Formula & Space group & System & Functional & Remark & Result \\
\hline
an extra Zn atom in amorphous MgAl2O4 & - & charge +2, Fermi level at mid-gap, mean over cells' lowest sites & HSE06 on r²SCAN geometries & not checked against measurements; a learned potential made the glass & formation energy with μ_Zn set to the energy of an isolated Zn atom -1.15 eV \\
pristine SrO-terminated (001) facet of SrTiO3 in its tetragonal phase & - & etch step *OH + *OH → *O + H2O(g) (H2O forming from OH and a neighbouring OH; once the site has reacted with 2 HF), cell area 1.21 nm² & r²SCAN+rVV10 & not checked against measurements; other bonds change too; the initial surface may have a lower form & reaction energy to the separated products, at the best site found 1.83 eV \\
HfO2 (monoclinic, (001) orientation) on SiO2 (amorphous) & - & O atom (bonded to 1 H at 0.97 Å and 2 Hf at 2.12 to 2.15 Å; bonded to the added H; 0.6 Å into the monoclinic HfO2 from the interface) at an O vacancy with added 2 H (charge +2; 0.9 Å into the monoclinic HfO2 from the interface) in a stack & r²SCAN ΔSCF on HSE06 geometries & atoms' shifts narrowly missed their lab check; one small model of the interface & O 1s core-level shift (CLS) referenced to the mean binding energy within the m-HfO2 in the absence of the defect 2.41 eV \\
the reaction Al(Me-amd)* → Al* + Me-amd* on Al-terminated θ-CuAl2(001) precovered with 10.9 Al per nm² & - & 1.46 nm² cell, Me-amd: N,N'-dimethylacetamidinate & optB88-vdW//rev-vdW-DF2 & this method puts whole depositions too far uphill; the surface itself rearranges; an adsorbed state may be short-lived & reaction energy at infinite separation of the adsorbed species -0.15 eV \\
bare W(110) & - & AlCl3 adsorbed on a full inhibitor layer of aniline (bound by aniline → C6H6N* + ½ H2; 2.0 per nm²), 1.48 nm² cell & transition-state theory on r²SCAN+rVV10 & not checked against measurements; with estimated vibrations & Arrhenius activation energy of molecular desorption at 250 °C 2.68 eV; base-10 logarithm of the Arrhenius A factor for non-dissociative desorption in s⁻¹ at 250 °C 16.7; log10[k_des,mol (s⁻¹)] at 150 °C -15.2; log10[k_des,mol (s⁻¹)] at 250 °C -9.1; log10[k_des,mol (s⁻¹)] at 350 °C -5.0 \\
perovskite-structured BaTiO3 & - & (001) film clamped to the lattice of SrMoO3, space group Cm, pseudocubic axes a ≤ b & PBEsol on r²SCAN+rVV10 geometries & not checked against measurements & mean Ba Born charge Z* parallel to a 2.77 e; ⟨Z*_bb⟩ of Ba 2.77 e; mean Ba Born charge Z* parallel to the c axis 2.86 e; mean Ti Born charge Z* parallel to a 6.69 e; ⟨Z*_bb⟩ of Ti 6.69 e; mean Ti Born charge Z* parallel to the c axis 5.56 e \\
a Ga vacancy near the interface of Al2O3 on GaN(0001) & - & 0.8 Å into the GaN from interface 1, the Ga face, (0001), of GaN against Al2O3, at a site bonded to 3 N + 1 O & hybrid DFT (HSE06) & one site in one model; this method missed its lab check & isotropic N-14 hyperfine coupling constant of the atom with the largest spin density, charge state -2 36.8 MHz \\
NiAl (nickel monoaluminide) & Pm-3m, cubic & diffusion of interstitial Br, HBr/H2 atmosphere at 1 bar per gas, treated as a dilute solid solution with no compound precipitation & PBEsol + harmonic transition-state theory on rescaled r²SCAN geometries and vibrations & not checked against measurements; the small cell strains the interstitial, raising its energy; the small cell strains the saddle, raising its energy & log₁₀ of the permeability Φ (atoms m⁻¹ s⁻¹) at 100 °C -90.0; log₁₀ of the permeability Φ (atoms m⁻¹ s⁻¹) at 400 °C -42.3; log₁₀ of the permeability Φ (atoms m⁻¹ s⁻¹) at 800 °C -20.1 \\
Co(CH2CHCH)(a) → Co(a) + CH2CHCH(a) on the (0001) face of cobalt & - & - & RPBE//rev-vdW-DF2 & the saddle has no imaginary mode on a rigid slab & reaction barrier measured from the adsorbed reactant 0.10 eV \\
the reaction MoCl5* → MoCl4* + Cl* on Mo(110) precovered with 3.6 C2H5 per nm² & - & 1.12 nm² cell & optB88-vdW//rev-vdW-DF2 & the same calculation in rev-vdW-DF2 missed its lab check on clean surfaces' barriers; the layer rearranges into a higher form than its reference, and a lower one may exist; it may split as it lands; only an estimate, as no saddle converged; further bonds break past the saddle & reaction barrier measured from the adsorbed reactant 0.23 eV \\
α-Al2O3 & R-3c & Nb on Al's site, charge -1, 3 unpaired electrons & DFT (r2SCAN) & - & Nb self-force constant along the softest principal axis 24.9 eV/Å²; Nb self-force constant in the principal direction of intermediate stiffness 31.3 eV/Å²; on-site IFC of Nb (stiffest axis) 31.3 eV/Å² \\
zinc-blende gallium monoarsenide & - & N–vacancy complex (NAs–VAs), charge -1, C1 symmetry, local vibrational mode: the 3rd highest of 3 & PBEsol at r²SCAN's lattice & - & harmonic vibrational frequency (64-site supercell, single k-point) 403 cm⁻¹ \\